First-principles data

α-cristobalite SiO2(101) with 4.9 single silanols per nm², band of the O-H stretch of hydrogen-bonded OH2 bonded to Y (one mode per cell) at the reacting site before the step Y-O-H* + HfCl4 → Y-O-HfCl3* + HCl (earlier: YCp3 binds at O-H and loses Cp as CpH, then H2O replaces the grafted group's Cp with OH, releasing CpH (twice)), 1.6 nm² cell by rev-vdW-DF2 (remark: one OH had gained or lost an atom beforehand, which the equation doesn't show) → mean length of the bonds involved in the stretch 1.006 Å